Simulation summary

[HSE06 at r2SCAN's lattice] cubic gallium monoarsenide, complex of substitutional boron on the gallium site and an arsenic vacancy, q = +3, C3v: mean distance from B to 3 As neighbours (for the defect's B, 64-site cell, one k-point) = 2.053 Å